Simulation summary

clean Cu(100), ordered monolayer of the phosphonic acid C10H6F17O3P (R-PO(OH)2 → RPO3* + H2, R = 1H,1H,2H,2H-perfluorodecyl), surface density 2.63 molecules per nm², 1 in each cell | optB88-vdW on rev-vdW-DF2 geometries (remark: not checked against measurements; noisy by about 0.05 eV) | φ (uncoated substrate): 4.83 eV
bare W(110), ordered monolayer of the sulfonic acid C8H18O3S (R-SO3H → RSO3* + ½ H2, R = octyl), 3.54 molecules per nm², 1 per cell | optB88-vdW on rev-vdW-DF2 geometries (remark: not checked against measurements; noisy by about 0.05 eV) | φ (uncoated substrate): 5.06 eV
clean Mo(110), ordered monolayer of the amine C8H19N (R-NH2 → RNH2*, R = octyl), surface density 3.58 molecules per nm², 1 in each cell | optB88-vdW on rev-vdW-DF2 geometries (remark: not checked against measurements; noisy by about 0.05 eV) | φ (uncoated substrate): 4.85 eV